GGA-PBEsol run on Sn₃Sc₅ (P6₃/mcm, No. 193), neutral missing scandium atom (V_Sc) (15-fold site), 32 atoms/cell finished: density of states within about 0.4 eV of the Fermi level = 0.859 states/eV per atom
LDA run on Pt12PdIn3 (P4/mmm), Cd substituting for In (site 1 of 2), 1 in 6 finished: density of states within about 0.4 eV of the Fermi level = 0.870 states/eV per atom
HSE06 run on LaTe₂S, neutral missing tellurium atom (V_Te) in a sheet, 32 atoms/cell finished: density of states within about 0.4 eV of the Fermi level = 0.135 states/eV per atom
MS-PBEl run on Hf₂CSn (R3̄m, No. 166), neutral missing hafnium atom (V_Hf), 28 atoms/cell finished: density of states within about 0.4 eV of the Fermi level = 0.330 states/eV per atom
rMS-RPBEl run on Rh₃Y₇ (P6₃mc, No. 186), neutral oxygen at an interstitial site (Oᵢ), 40 atoms/cell finished: density of states within about 0.4 eV of the Fermi level = 1.003 states/eV per atom
GGA-PBEsol run on Pd₃CoSe₆ (R3̄, No. 148), platinum atom occupying a palladium lattice site (Pt_Pd) (8-fold site), 1 out of 12 finished: density of states within about 0.4 eV of the Fermi level = 0.563 states/eV per atom
LDA run on BaIr4Si4 (I4/m) finished: density of states within about 0.4 eV of the Fermi level = 0.275 states/eV per atom
optPBE-vdW run on CV₂ (P3̄m1, No. 164) finished: density of states within about 0.4 eV of the Fermi level = 0.645 states/eV per atom